{"formula": "VMgSi2O6", "sg": "No. 15", "xc": "DFT-HSE06", "theoretical band-gap energy [eV]": 3.6}